DFT results

InSiO3 in No. 162
functional: HSE06
calculated least direct gap: 4.35 eV
calculated band gap with spin-orbit coupling: 4.36 eV

CsScGeBr6 in No. 149
functional: HSE06
calculated least direct gap: 3.87 eV
calculated band gap with spin-orbit coupling: 3.79 eV

K6HgSe4 in P63mc
functional: HSE06
calculated least direct gap: 2.25 eV
calculated band gap with spin-orbit coupling: 2.17 eV
calculated least direct gap with spin-orbit coupling: 2.17 eV

K2UTeO7 in No. 14
functional: HSE06
calculated least direct gap: 3.93 eV
calculated band gap with spin-orbit coupling: 3.69 eV
calculated least direct gap with spin-orbit coupling: 3.74 eV